Computed values

formula, space group, method, result
Pd2Ni3, "I4/mmm, #139", MEAM (force field), V/N 12.6 A^3/atom
W2Mo2SeSTe6, "Cm, #8", rev-vdW-DF2, calculated E_gap 0.50 eV